Calculated properties

amorphous Ga-Zn oxide (Ga:Zn = 1:5), O atom (bonded to 1 Ga and 3 Zn at 1.91 to 2.08 Å), defect-free, quenched sample 6 by LAK on r2SCAN geometries (remark: such values missed their lab check; a learned potential made the glass) => quadrupole coupling C_Q of ¹⁷O -3.22 MHz
In-Ga-Zn oxide (amorphous, 1:2:1 metal atomic ratio), O atom (bonded to 1 In, 1 Ga and 1 Zn at 1.80 to 2.07 Å), undefected host, quenched structure no. 5 by r2SCAN with semicore states (remark: such values missed their lab check; a learned potential made the glass) => quadrupole coupling C_Q of ¹⁷O -5.13 MHz
reaction RhCp(CO)2* → Rh(cyclo[CCHCHCHCH])(CO)2* + H* on Rh(211) precovered with 7.9 O per nm², A = 1.78 nm² by r2SCAN+rVV10//rev-vdW-DF2 (remark: the same calculation in rev-vdW-DF2 missed its lab check on clean surfaces' barriers; the layer rearranges into a higher form than its reference, and a lower one may exist; an adsorbate's ring lies on the surface, and has nearly left its metal; the slab's lower magnetic state isn't used) => activation barrier from the adsorbed reactant 0.90 eV
A-La2O3, (Ge_{La} + V_{O}) complex, charge 0, spin 1/2, on the O site with 4 La at a mean 2.39 Å, about Cs symmetry, nucleus: La with 7 O at 2.40 to 2.74 Å, 5.59 Å from the atom with the most spin by hybrid DFT (HSE06) (remark: this charge is never the stable one) => net spin on the atom (in its Voronoi cell) 0.002 electrons, net d spin on the atom (in its PAW sphere) 0.001 electrons
hydrogen-free silicon oxycarbide glass with 9 atomic percent carbon (simulated as Si42C10O64), reaction Si-O + HBr → Si-Br + H-O of one molecule with one Si-O bond, site selected for a low-lying product state, Si–O distance 1.67 Å, first shell of 4 O for the attacked Si and 2 Si for the leaving O, Si–O–Si = 133° by PBE0-D3(BJ) on r2SCAN+rVV10 geometries (remark: the glass is a bond-switching model) => calculated gap of the cell at Γ (before the molecule comes) 6.71 eV, calculated gap of the cell at Γ (with the molecule beside it, before it reacts) 6.36 eV, calculated gap of the cell at Γ (at the transition state) 5.72 eV, calculated gap of the cell at Γ (in the product) 6.84 eV
(001)-oriented polar orthorhombic ZrO2 (space group Pca2_1) between short-circuited titanium-terminated TiN(111) electrodes, 8 cation planes thick, rock-salt TiN strained to fit the film, abrupt single-domain model, polarization counted from cubic fluorite, with 1/2 O removed and 1/2 F added for each outermost cation at its top interface, polarized toward the top interface by PBEsol on r2SCAN+rVV10 geometries (remark: not checked against measurements; a band edge is near the Fermi level in r2SCAN+rVV10, so carriers may spill into the film in the reference capacitor; electrons in the film probably pin an interface's barrier in the reference capacitor) => shift of the top interface's electron barrier from the stoichiometric interface's 0.33 eV
hydroxylated monoclinic HfO2(-111), with 2.3 terminal OH, 2.3 bridging OH and 2.3 H2O per nm², C atom (in C4H13N2Si; bonded to 3 H and N; one of 4 alike) of the adsorbed product of the step O-H* + SiH(NMe2)3 → O-SiH(NMe2)2* + HNMe2, coverage 0.76 per nm² by HSE06 ΔSCF on r2SCAN+rVV10 geometries (remark: its lab check passed, but had no case like this; the product may have lower forms) => core-level C 1s binding energy (from the vacuum level of the adsorbate-free surface, calibrated to one measured line) 290.32 eV
H3PO4-induced splitting of WO2(OH)-OWO2OH (WO3 model cluster) at its W–O bond under aqueous conditions, 1 supplementary explicit water, [etchant] 1 mol/L, the new group coordinating to the metal as the first step by ωB97M-V/C-PCM//B3LYP-D4 (remark: this method missed its lab check; the metal has fewer neighbors than in many solids, so may react far more easily than its film; the metal may hold too few waters; ωB97M-V's barriers on metals are below measured ones; forms with a further bridge, which can be much lower, were left out) => Gibbs energy barrier at 25 °C (largest rise from the reactants or any minimum reached first) 51.3 kJ/mol, log10 of the Eyring rate per bond in s⁻¹ (25 °C, 1 mol/L of etchant) 3.8
wurtzite AlN with Mg on 12.5% of the cation sites and Hf on 12.5% of the cation sites, with the dopants filling adjacent basal planes in turn, stress-free, Al36Mg6Hf6N48 cell by HSE06 on r2SCAN+rVV10 geometries (remark: this method missed its lab check) => calculated band gap (counting any defect levels) 3.37 eV
GaN, (P_{N} + N_{i}) complex, charge 0, Cs symmetry, local vibrational mode: the 3rd highest of 4, shared by the defect's N and P, in a phonon gap by DFT (r2SCAN) (remark: its lab check passed, but had no case like this) => isotope shift of the harmonic wavenumber (¹⁵N in place of ¹⁴N at the defect's N) -5.9 cm-1
the aqueous conversion of [Fe(C8H4O4)(H2O)4]⁺ (octahedral, sextet, ligand bound by 2 carboxyl O) to [Fe(C8H5O4)(OH)(H2O)4]⁺ (octahedral, sextet, ligand bound by 1 carboxyl O, protonated at carboxyl O), balanced by liquid water; ligand, in any protonation state: phthalate by PBE0-D3(BJ)/SMD//B3LYP-D4 with no outer waters (remark: not checked against measurements) => standard Gibbs energy change at 25 °C 8.0 kJ/mol
cristobalite-like GeSe2 (I-42d), Be on Ge's site by r2SCAN+rVV10 with HSE06 band edges + a polaron self-interaction correction (remark: a charge may not be stable; such peaks were too low in GaN) => emission peak if radiative (electron capture at charge -1) 0.63 eV
gaseous PMe, name: methylphosphorus by binary-encounter-Bethe (BEB) theory on G0W0 levels//ωB97X-D3(BJ) (remark: not checked against measurements) => electron energy at the peak of the ionization cross section 62 eV
fluorine-terminated rutile SnO2(110) at 9.3 F nm⁻², ligand transfer F* + SiHCl(CH3)2 → Cl* + SiHF(CH3)2, which hands Cl to a top Sn atom (originally bonded to 5 O and 1 F), cell area 1.29 nm² by rev-vdW-DF2//r2SCAN+rVV10 (remark: not checked against measurements; sensitive to the slab's thickness) => adsorption energy before reaction (negative if bound) -0.45 eV, reaction energy (from the separated reactants to the separated products) -0.61 eV, reaction energy (from the separated reactants to the adsorbed products, before desorption) -1.02 eV, desorption energy of the gaseous product 0.40 eV
TiSi2 (Cmcm, No. 63), vanadium-on-Si substitution, most favorable crystallographically distinct site by DFT (r2SCAN) => Bader charge of V 0.55 e, magnetic moment of V 0.46 μB, relaxation volume 3.3 Å³, shortest V-Si distance 2.54 Å, shortest V-Ti distance 2.61 Å
MoP (P-6m2, No. 187), V_Mo–C complex, C coordination: 3 P + 1 Mo, vacancy E_f included, C ref.: CH4 with H2 evolved, Mo ref.: pure element by PBEsol on rescaled r2SCAN geometries (remark: not checked against measurements) => solution energy (without zero-point energy) 5.82 eV, solution energy (with zero-point energy from r2SCAN) 5.30 eV
an adlayer of acac on Al/Cu-terminated θ-CuAl2(101), 1.88 nm² cell, acac: acetylacetonate by RPBE//rev-vdW-DF2 (remark: not checked against measurements; at best metastable in rev-vdW-DF2; lies above a mixture of thinner and denser layers in rev-vdW-DF2) => mean formation energy per adsorbate (2.7 per nm², against CH4(g), H2O(g) and H2(g)) 5.60 eV
Sc(MeCp)3 adsorbed on Al/Sc-terminated Al3Sc(111) precovered with 6.9 CH3 per nm², A = 2.03 nm² by rev-vdW-DF2 (remark: this method missed its lab check on clean surfaces) => adsorption energy (negative if bound) -0.58 eV
cubic SrTiO3, point defect Cd_{Ti} by DFT (r2SCAN) => Bader charge of the Cd atom (defect charge 0) 1.31 e, Bader charge of the Cd atom (defect charge -2) 1.33 e
TiSi (Pnma, No. 62), freestanding 1.75-nm-thick (001)-oriented thin film, film of 28 atomic layers at 300 K, two Si/Ti surface layers, each 1.13 Å from the adjacent Si/Ti layer as cleaved, current flow parallel to [010] by DFT (r2SCAN) (remark: not checked against measurements) => ballistic conductance per width (Fermi level shifted by -0.2 eV) 7.85 G₀/nm, ballistic conductance per width (Fermi level shifted by -0.1 eV) 7.29 G₀/nm, ballistic conductance per width (Fermi level shifted by +0.1 eV) 6.09 G₀/nm, ballistic conductance per width (Fermi level shifted by +0.2 eV) 6.41 G₀/nm
3C-SiC (space group F-43m) doped with 3.0×10²¹ cm⁻³ O occupying 6.25% of the Si sites, neutral dopants in a periodic supercell, undoped r2SCAN lattice parameters, C_2v site symmetry, without SOC by LAK on r2SCAN geometries (remark: not checked against measurements; one dopant per cell can't show mixed charge states) => number of free carriers per dopant in the host's bands 0.00
a 3-atom Pt cluster on bare rutile TiO2(110), unreacted with the surface by rev-vdW-DF2 (remark: the same calculation in r2SCAN+rVV10 missed its lab check; depends on the slab's thickness) => energy of the heaped or upright form less the flat-lying form -0.13 eV
H-terminated Ge(111) with one H per top-layer Ge atom, etch step (*Ge)GeCl3 + Cl(g) → *Ge• + GeCl4(g) (Cl• breaking the last Ge-Ge back bond; once the site has reacted with 2 HCl), cell area 1.25 nm² by r2SCAN+rVV10 (remark: this method missed its lab check on barriers; a barrierless path may exist; semilocal DFT tends to lower or remove radicals' barriers) => activation barrier (from the adsorbed state) 0.24 eV
a Si vacancy near the interface of Hf0.5Zr0.5O2/SiO2 on Si(001), 1.7 Å into the Si from interface 1, the upper (001) face of Si against SiO2, at a site bonded to 4 Si by DFT (r2SCAN) (remark: one site in one model; one charge is only metastable; includes a wider rearrangement of the stack; the same calculation in HSE06 missed its lab check) => transition level above valence band of Si (0/-1) 1.04 eV
In-Ga-Zn oxide (amorphous, 2:1:2 metal atomic ratio), In atom (bonded to 5 O at 2.05 to 2.29 Å), undefected host, quenched structure no. 5 by LAK on r2SCAN geometries (remark: such values missed their lab check, which had only other elements; a learned potential made the glass) => quadrupole coupling C_Q of ¹¹⁵In 222 MHz
conversion of adsorbed Hf(NH)F3 to adsorbed Hf(HF)NF2 on the Hf/N-terminated HfN(100) surface by r2SCAN+rVV10//rev-vdW-DF2 (remark: the same calculation in rev-vdW-DF2 missed its lab check; probably too high; no saddle, and the path may rise further) => energy of the proposed path's top above the adsorbed reactant 3.20 eV
rhombohedral LaAlO3 (R-3c, No. 167), point defect Ta_{i}, Δμ_i = 0 for all elements, relative to the elemental phases by rev-vdW-DF2 with HSE06 band edges (remark: a lower state may be missing; the guest may have taken a host atom's site; an unsure finite-size correction; not checked against measurements) => formation energy with Fermi level in mid gap 5.92 eV, most stable charge with Fermi level in mid gap 5 e
H2* on Al/Co-terminated CoAl(110) precovered with 7.7 CH3/nm², A = 0.91 nm² by rev-vdW-DF2 (remark: it may split as it lands) => net Bader charge on the adsorbate 0.00 e, work function change on adsorption -0.02 eV, highest harmonic wavenumber of the adsorbate 4274 cm-1
MgO, point defect Au_{Mg}, charge 0, spin 1/2, about D4h symmetry, nucleus: Mg with 6 O at 2.09 to 2.12 Å, 2.99 Å from the atom with the most spin, mean of 4 alike by DD-PBE0 on HSE06 geometries (remark: the isotropic part lacks core polarization) => isotropic ²⁵Mg hyperfine coupling a 0.80 MHz, axial ²⁵Mg hyperfine coupling b (A∥ = a + 2b) -0.10 MHz
aqueous cleavage of the Si-Ge bond of Si(OH)2-Ge on an edge of a ten-atom cage cut from silicon and capped with H, as on a (100) face, with Si elsewhere (a cluster model of SiGe) by OH⁻, 3 additional explicit water molecules, 1 M etchant, associative mechanism by ωB97M-V/C-PCM//B3LYP-D4 (remark: this method missed its lab check) => Gibbs energy of the reactant complex relative to the separated reactants (25 °C) -27.6 kJ/mol, Gibbs energy of the first transition state relative to the separated reactants (Si-O forms, 25 °C) 26.0 kJ/mol, Gibbs energy of the first intermediate relative to the separated reactants (adduct, 25 °C) -16.1 kJ/mol, Gibbs energy of the second intermediate relative to the separated reactants (with the bond broken and a new group on the center, 25 °C) -63.5 kJ/mol, Gibbs energy of the third transition state relative to the separated reactants (H transfer, 25 °C) -34.5 kJ/mol, Gibbs energy of the product complex relative to the separated reactants (25 °C) -90.4 kJ/mol
gaseous TeMeBr, name: bromo(methyl)tellurium by binary-encounter-Bethe (BEB) theory on G0W0 levels//ωB97X-D3(BJ) (remark: not checked against measurements) => total electron-impact ionization cross section at 70 eV 13.2 Å², total electron-impact ionization cross section at 100 eV 12.2 Å², total electron-impact ionization cross section at 200 eV 8.94 Å², total electron-impact ionization cross section at 500 eV 4.95 Å², total electron-impact ionization cross section at 1000 eV 2.93 Å²
second transition state in the aqueous oxidation of the Si-Si bond of SiH(OH)-Si on an edge of a ten-atom cage cut from silicon and capped with H, as on a (100) face (a cluster model of silicon) by H2O2 with F⁻, 3 further explicit waters, etchant at 1 mol/L, its parts already together, multistep oxidation; at this point: Si-O forms, Si-Si breaks, O-O breaks and 2 H transfers by ωB97M-V/SMD//B3LYP-D4 => Si-Si Wiberg bond order (bond to the leaving group) 0.65, intrinsic atomic orbital charge on the central Si 0.93 e, intrinsic atomic orbital charge on the leaving Si -0.02 e